HfF4 in its bulk form in C2/c, etch reaction HfF4(s) + 3 Hacnac(g) → HfF(acnac)3(g) + 3 HF(g) (acnac = 4-iminopent-2-en-2-olate) by RPBE//r2SCAN+rVV10 (remark: only r2SCAN+rVV10 has a lab check's verdict) => overall reaction energy per atom removed 2.00 eV